Calculated properties

Within GGA-PBEsol, hexagonal ordered Ta0.2Nb0.8P (P-6m2) ((0001) plane strained biaxially by +1%) is found to have a strain component in the direction normal to (0001) of -0.843 %.

tetragonal BaCuNiP2 (I-4m2) was studied in MACE-MPA-0 (machine-learned potential), where its minimum optical phonon frequency ω_min at the Γ point (imaginary modes negative) equals 78.28 cm-1.

Within HSE, InGaAl2O6 (Cm) (-2% biaxial strain in the (010) plane) is found to have a calculated smallest direct gap of 5.009 eV.

Within PET-OMat-S (machine-learned potential), L12 Mg3In is found to have a mean atomic volume of 22.6 Å3/atom.

monoclinic Mg2CdGe3O6 (Cm) was studied in GGA-PBEsol, where its calculated electronic band gap equals 1.36 eV.

tetragonal Nb3Mo3C4 (P4mm) ((001) plane strained biaxially by -1.6%) was studied in GGA-PBEsol, where its density of states N(E) averaged over approximately EF ± 0.2 eV equals 0.498 states/eV per atom, its strain energy equals 13.16 meV atom⁻¹ and its mean in-plane normal stress in the tension-positive convention equals -10.94 GPa.

yuanjiangite (AuSn) (under uniaxial strain of +2% in the [11-20] direction) was studied in LDA, where its density of states N(E) averaged over approximately EF ± 0.2 eV equals 0.334 states/eV per atom and its Fermi velocity averaged over the Fermi surface equals 11.21 10⁵ m/s.

tetragonal Ba2PbSn3O9 (P4/mmm) was studied in LDA (remark: doubtful), where its harmonic average of the effective mass of holes over crystal directions equals 1.488 m0.